First-principles data

orthorhombic Zr2CuRh (Cmmm) (m/n superlattice, m = 2, n = 2) was studied in DFT-PBEsol, where its average distance from Cu to its 13 nearest neighbors equals 2.948 Å.